Calculated properties

In experiments on Cu3V2O8 (phase not stated), the band gap is 2.0 eV (indirect). PBE0-1/3 gives Cu3V2O8 (P21/c) (remark: not the ground state; doubtful) a calculated widest gap near the Fermi level of 4.538 eV.
GW (G0W0 from r2SCAN) predicts that In6TeS3Se2 (P3m1) has a calculated widest gap near the Fermi level of 1.045 eV and a calculated gap between filled and empty levels of 1.045 eV.
DFT-HSE06 gives a neutral sulfur antisite on the selenium site (site 2 of 4) in Pb8SSe7 (Pmmm) (periodic cell with 32 atoms) a calculated widest gap near the Fermi level of 0.792 eV and a calculated gap between filled and empty levels of 0.792 eV.
HSEsol gives VP2O7 (P2_1) (remark: doubtful) a calculated widest gap near the Fermi level of 2.667 eV.
DFT-HSE06 predicts that Sr substituting for Cs (19-fold site) in Cs2NaGaF6 (R-3m) (1 in 8) has a calculated widest gap near the Fermi level of 4.400 eV, a calculated gap between filled and empty levels of 1.968 eV and a net spin moment of the cell of 1 μB.
RS-DDH gives iron substituting for tin in Ca6SnO8 (Fm-3m) (1 out of 4) (remark: doubtful) a calculated widest gap near the Fermi level of 3.845 eV.
When undoped ZnSiP2 (chalcopyrite, I-42d) is measured, the band gap is 2.07 eV. r2SCAN0 gives Pb substituting for Si in chalcopyrite ZnSiP2 (I-42d) (10% Pb) a calculated widest gap near the Fermi level of 2.855 eV and a calculated gap between filled and empty levels of 2.855 eV.
DFT-HSE06 gives Ca6TiO8 (Fm-3m) a calculated widest gap near the Fermi level of 5.236 eV and a calculated gap between filled and empty levels of 5.236 eV.